rev-vdW-DF2 gives the reaction Ir(acac)(CO)2* → Ir(acac)(CO)* + CO* on Ir(111) precovered with 1.2 acac per nm² (1.61 nm² cell, acac: acetylacetonate) a Ir-C distance in the transition state (breaking bond) of 2.92 Å, a magnitude of the transition state's imaginary frequency (rigid slab) of 170 cm-1, a net Bader charge on the adsorbate in the transition state of -0.31 e and a zero-point correction to the forward barrier of -0.03 eV.

rev-vdW-DF2 predicts that the reaction Ir(acac)(CO)* → Ir(acac)* + CO* on Si-terminated IrSi(011) (axes b < a < c) (acac: acetylacetonate) (remark: the barrier may be far too high, as the path may not begin at the reactant's lowest pose) has a Ir-C distance in the transition state (breaking bond) of 2.62 Å, a magnitude of the transition state's imaginary frequency (rigid slab) of 118 cm-1, a net Bader charge on the adsorbate in the transition state of -1.35 e and a zero-point correction to the forward barrier of -0.04 eV.